Simulation summary

A (0 0 1) slab of Cu<sub>2</sub>HfSSe<sub>2</sub> (C2/m, No. 12) (t<sub>film</sub> = 19.9 Å) was studied in HSE, where its IP equals 5.02 eV.